Simulation summary

YSc2Al [P4mm] by LDA (remark: doubtful: it includes the strain energy of another functional's geometry) -> formation enthalpy -0.17 eV/atom